- CdZn$_3$Se$_4$ in Pm: GGA-PBEsol (remark: doubtful) static dielectric constant ε$_0$ 10.4
- RbLiTiF$_6$ in P312: GGA-PBEsol static dielectric constant ε$_0$ 6.4
- CsRbNa2Ti2O6 in Amm2, +3.6% uniaxial strain along [100]: r²SCAN static dielectric constant ε$_0$ 12.1
- titania-II: GGA-PBEsol static dielectric constant ε$_0$ 67.6; vs experiment: TiO2 (rutile, P42/mnm): static permittivity 173 (single crystal, along the principal crystal axis)
- caesium tellurate in I4/mmm: GGA-PBEsol static dielectric constant ε$_0$ 19.8
- CdHfN$_2$ in R$\bar{3}$m, +1.6% isotropic strain within the (0001) plane: GGA-PBEsol (remark: doubtful: two programs disagree under PBEsol) static dielectric constant ε$_0$ 85.3
- MgB$_2$GeO$_6$ in R$\bar{3}$, +1.5% isotropic strain within the (11$\bar{2}$0) plane: r²SCAN static dielectric constant ε$_0$ 8.6
- Cs$_4$ClBr$_3$ in Pm$\bar{3}$m, same cell size and shape as Fr$_4$ClBr$_3$: GGA-PBEsol static dielectric constant ε$_0$ 7.9
- Mg$_3$Te$_2$S in Cc, under 1 GPa: GGA-PBEsol static dielectric constant ε$_0$ 7.8
- CsAcF$_4$ in P4/mmm, +1% uniaxial strain parallel to [001]: GGA-PBEsol static dielectric constant ε$_0$ 7.8
- lithium niobite (LiNbO$_2$), -1% uniaxial strain parallel to [11$\bar{2}$0]: r2SCAN+D3(BJ)-ATM static dielectric constant ε$_0$ 14.2
- wolframite-type indium orthovanadate, +1.5% isotropic strain within the (001) plane: GGA-PBEsol static dielectric constant ε$_0$ 32.5